Calculated properties

Crystal & Symmetry & System & experiment & Functional & Remark & Result \\
\hline
RuCoNi2 & R-3m & (11-20) surface, 6.3 Å film & - & DFT-PBEsol & - & density of states within about 0.2 eV of the Fermi level 1.460 states/eV per atom; spin polarisation near the Fermi level -40.16 %; largest spin moment on one atom 1.909 μB \\
simple cubic Po & - & (110) surface, 11.7 Å thick layer & - & DFT-PBEsol & doubtful & density of states within about 0.2 eV of the Fermi level 0.518 states/eV per atom \\
Mg6AgGa & Fmmm, No. 69 & - & - & DFT-PBEsol & - & density 3.298 g/cm³; mean distance to the nearest neighbour 2.934 Å; mean distance from Ga to its 12 nearest neighbours 2.982 Å \\
Al6As5N & P31m, No. 157 & - & - & hybrid DFT (HSE06) & - & hole mass (harmonic mean over directions) 0.325 m_e; median energy of the optical transitions 5.254 eV \\
NbPd12Sn3 & P4/mmm & neutral Sn-on-Pd antisite (site 2 of 5), 32-atom cell, from the pure elements & - & optB86b-vdW & doubtful: it includes the strain energy of another functional's geometry & formation energy 2.10 eV \\
BaNi2Zn3 & Cmcm, No. 63 & - & - & DFT (r2SCAN) & - & volume 17.7 Å³ per atom \\
Nb5B2As & Fmmm, No. 69 & neutral boron self-interstitial (B_i), 32-atom cell, μi = μi(pure element) & - & PET-OMAD-S (machine-learned potential) & - & formation energy 1.70 eV \\
GaAs & P42/mnm, No. 136 & (100) surface, 6.9 Å thick layer & GaAs (F-43m): ionisation energy = 5.23 eV ((100) face, c(4x4) reconstructed surface, UPS) & hybrid DFT (HSE06) & - & ionization energy 5.48 eV \\
In2BiTe & Cmcm, No. 63 & (001) surface, 12.3 Å thick layer & - & DFT (r2SCAN) & - & mean distance to the nearest neighbour 2.949 Å; distance between the film's outermost nuclei 10.14 Å; shortest distance between two atoms 2.883 Å \\
PbS & P63/mmc, No. 194 & (11-20) surface, 4.1 Å thick layer & bulk PbS (Fm-3m): band gap = 0.4 eV (298 K) & DFT (r2SCAN) & - & theoretical band gap 1.79 eV \\
CrI3 & - & manganese dopant on a chromium site (Mn_Cr) in a sheet, 1/8 substitution & - & HISS & - & theoretical widest gap near the Fermi level 1.771 eV; theoretical gap between filled and empty levels 0.388 eV; net spin moment of the cell 25 μB; largest spin moment on one atom 4.484 μB \\
BaSrCdPBi & Cmc21 & - & - & DFT-PBEsol & without LO-TO splitting & highest zone-center phonon 240 cm⁻¹ \\